Computed values

Crystal  Space group  System  Theory  Remark  Conduction band minimum below the vacuum level [eV]
Fr2Se  -  (110)-cut slab, about 15 Å thick, with Rb for the outermost Fr  DFT-r2SCAN  -  1.89
(110) LaOH surface  F-43m, cubic  6.0 Å film  DFT (LDA)  -  1.76
(010) ordered Mg0.5Hg0.5Se surface  Cm, monoclinic  8.6 Å film  DFT (LDA)  -  4.51
In3GaP4  I-42m  (100) surface, 8.7 Å film  DFT-HSE06  -  4.04
AsSe2  C2, monoclinic  free-standing 2D crystal, 2 layers  r²SCAN+D3(BJ)  doubtful  3.65
PtSnHfSe6  -  neutral Se-on-Pt antisite defect in a sheet, 36-atom cell  DFT-HSE06  -  4.86
(100) ordered Ga0.6Al0.4As0.4Sb0.6 surface  I-4m2, tetragonal  4.2 Å film  DFT-HSE06  doubtful: the cells may differ in a second way, such as a distortion that only some of them made, so their differences needn't come from the stated change  3.68
(11-20) BeNaP surface  P63/mmc, hexagonal  7.3 Å film  DFT-HSE06  -  2.57
(10-10) NaICl2 surface  P63/mmc, hexagonal  3.8 Å film  DFT-HSE06  -  3.54
InClBr2  C2, monoclinic  free-standing 2D crystal, 3 layers  DFT (LDA)  -  4.88
(100) ordered AgGaS0.5Se1.5 surface  C2, monoclinic  5.4 Å film  HISS  -  4.11
AgGaS2 (silver gallium sulfide)  Pmn21, orthorhombic  (100) surface, 3.9 Å film  DFT-r2SCAN  -  3.37
CsICl6  R-3m  (11-20) surface, 5.0 Å film  DFT (LDA)  -  5.86
LiNbO2 (lithium niobite)  R3m, rhombohedral  (11-20) surface, 10.1 Å film  TASK  -  1.61
GaCrSe3  P21/m, monoclinic  free-standing 2D crystal, 1 layer  rVV10  -  4.93
(11-20) ZrAl2PbO6 surface  P-3m1, trigonal  3.4 Å film  HISS+SOC  -  1.96
(100) MgBa2P2 surface  Cmc21, orthorhombic  8.9 Å film  WC  -  1.82
Pb2CdSSe2  I4mm  (110) surface, 11.9 Å film  DFT-HSE06  -  3.65
(11-20) ordered ZnS0.25Se0.75 surface  P3m1, trigonal  3.9 Å film  PBEsol+D3(BJ)  -  2.97
(10-10) ZnCaO2 surface  P3121, trigonal  6.3 Å film  DFT-r2SCAN  -  2.17
(11-20) ZnCaSi surface  P63/mmc, hexagonal  10.4 Å film  DFT-r2SCAN  -  3.69
(001) Pb2UTeO8 surface  P21/c, monoclinic  7.9 Å film  DFT-PBEsol  -  4.12
YF3 (yttrium fluoride)  P-3c1, trigonal  (0001) surface, 3.5 Å film  DFT-r2SCAN  -  1.76
Cu2MoSe4  I-42m  sheet, 1 layer  r²SCAN+rVV10  -  4.36